Simulation summary

| Crystal | Space group | Case | Method | Remark | Result | expt. |
|---|---|---|---|---|---|---|
| La4PdCu3 | Pm | (10-1) surface | DFT-LDA | - | surface energy 1.12 J/m2 | - |
| Sc$_2$PdAl | Fm-3m, No. 225 | (110) surface | DFT (r2SCAN) | - | work function 3.87 eV | - |
| HfFeAl | Cmcm, No. 63 | - | DFT (r2SCAN) | - | bulk modulus 133 GPa | - |
| Zn$_3$Al$_2$Te$_6$ | R3, No. 146 | neutral missing Al atom, Al-rich | r2SCAN+rVV10 | - | formation energy 3.52 eV | - |
| HoP$_5$ | P2$_1$/m, No. 11 | - | DFT (r2SCAN) | - | formation energy -0.65 eV/atom | - |
| CuIn$_2$AsS$_2$ | I-4m2, No. 119 | - | r2SCAN+rVV10 | - | net magnetic moment 0.00 μB/atom | - |
| Cu$_2$Ga$_2$Te$_3$S | C2, No. 5 | Cu-site Ru | the study of a defect (r2SCAN+rVV10, against HSE06's band edges) | - | defect's formation energy in mid-gap, under the growth that favours it 2.56 eV | - |
| PrTi$_6$As$_7$O$_{24}$ | P1, No. 1 | - | DFT (r2SCAN) | - | formation energy -2.34 eV/atom | - |
| LuGa11Si36C36N12 | Cm | - | DFT (r2SCAN) | - | volume 10.6 Å³/atom | - |
| Co9NdSi2 | I4_1/amd, No. 141 | - | DFT (r2SCAN) | 4f moments left out | largest atomic moment 1.60 μB; magnetisation 1.00 T; size of the spin polarisation at Fermi level 27 %; lead of parallel spins over the best other order 61 meV per magnetic atom | saturation moment per atom 0.925 μB (BaCd11-derived tetragonal, 4.2 K) |
| Dy$_4$Cu$_3$Ga | Im-3m, No. 229 | - | DFT (r2SCAN) | - | volume 21.0 Å³/atom | - |
| Gd$_3$N$_2$Se | P-3m1, No. 164 | - | DFT (r2SCAN) | - | elongation of the equilibrium shape 1.06; flatness of the equilibrium shape 1; share of the equilibrium shape on its main form of face 100 %; mean surface energy of the equilibrium shape 0.80 J/m²; formation energy of a 5 nm particle -1.709 eV per atom; sphericity of the equilibrium shape 0.81 | - |
| CdSb$_2$O$_6$ | P-31m, No. 162 | - | DFT (r2SCAN) | - | density 6.49 g/cm³; energy above competing phases -47 meV/atom; cohesive energy 4.12 eV/atom | - |
| SiSeS | P21/c | - | hybrid DFT (HSE06) | - | calculated band gap 3.74 eV | - |
| Mg$_2$Ni$_3$P | R-3m, No. 166 | (0001) surface | DFT (r2SCAN) | - | adsorption energy of H by r2SCAN -0.77 eV; adsorption energy of S by r2SCAN -2.569 eV; adsorption energy of H less that of S by r2SCAN 1.80 eV | - |
| Ga$_4$SnSb$_2$Te | P-4m2, No. 115 | - | r2SCAN+rVV10 | - | volume 29.2 Å³/atom | - |
| Sc5Te3 | P63/mcm | - | DFT (r2SCAN) | - | density 5.54 g/cm³; energy above competing phases 110 meV/atom; cohesive energy 4.29 eV/atom; states at Fermi level 0.55 per eV per atom | - |
| ZnV$_3$O$_8$ | Iba2, No. 45 | - | DFT (r2SCAN) | - | shear modulus 46 GPa; Young's modulus 122 GPa | - |
| Rb$_3$As$_2$Cl$_9$ | Pnma, No. 62 | - | r2SCAN+rVV10 | - | density 3.14 g/cm³; energy above competing phases -31 meV/atom; cohesive energy 3.01 eV/atom | - |
| Ti$_{12}$Ga$_8$N$_3$ | R32, No. 155 | NM calculation | DFT (r2SCAN) | - | volume 13.9 Å³/atom | - |
| CaPt$_4$Si$_2$ | P4$_2$/mnm, No. 136 | - | DFT (r2SCAN) | - | volume 16.4 Å³/atom | - |
| Ba$_{16}$O$_{15}$F | Im-3m, No. 229 | - | r2SCAN0 | - | calculated band gap 0.00 eV | - |
| CaPd$_2$Ag | I4/mmm, No. 139 | (116) surface | DFT (PBEsol) | - | work function 3.58 eV | - |
| Zn2NiSeO6 | R3 | - | r2SCAN+U | - | formation energy -1.22 eV/atom | - |
| MnBe$_{16}$Sn$_7$Ge$_8$As$_{32}$ | P-4, No. 81 | - | DFT (r2SCAN) | - | largest atomic moment 3.75 μB; magnetisation 0.00 T; size of the spin polarisation at Fermi level 0.00 %; lead of parallel spins over the best other order -10 meV per magnetic atom | - |
| Rh2TbGe2 | I4/mmm, No. 139 | (1 0 3) surface plane | DFT (r2SCAN) | - | surface energy 1.33 J/m2 | - |
| sulvanite Cu$_3$VS$_4$ | P-43m, No. 215 | missing Cu atom | r2SCAN, against HSE06's band edges | - | defect's acceptor level, above the valence-band top 0.09 eV; defect's deepest level, from the nearer band edge 0.09 eV | - |
| GeTe$_2$ | P2$_1$/c, No. 14 | - | r2SCAN+rVV10 | - | shear modulus 8 GPa; Young's modulus 19 GPa | - |
| InAl3Sb4 | P-43m | Cr on In's site | r2SCAN+rVV10, against HSE06's band edges | - | defect's donor level, below the conduction-band bottom 1.38 eV; defect's acceptor level, above the valence-band top 0.73 eV; defect's deepest level, from the nearer band edge 0.73 eV | - |
| Ba$_3$(BO$_3$)As | P6$_3$/mmc, No. 194 | - | DFT (r2SCAN) | - | bulk modulus 49 GPa | - |
| ZnGa$_2$Ge$_3$Te$_2$ | C2, No. 5 | (011) surface | DFT (r2SCAN) | - | surface energy 0.55 J/m2 | - |
| Y3CuGe3 | Imm2 | (112) surface | DFT (r2SCAN) | - | surface energy 1.03 J/m2 | - |